r2SCAN+rVV10//rev-vdW-DF2 predicts that detachment of the C(CHCH3)CHCHCHCHCH ring from Ru(cyclo[C(CHCH3)CHCHCHCHCH])* on Ru(0001), with both the ring and Ru remaining adsorbed (remark: this method puts whole depositions too far uphill) has a ΔE_rxn (species adsorbed separately) of -0.46 eV. optB88-vdW//rev-vdW-DF2 predicts that the O-transfer step from adsorbed CF2O to the Rh(111) surface, CF2O* → CF2* + O* (remark: not checked against measurements) has a ΔE_rxn (species adsorbed separately) of -0.08 eV.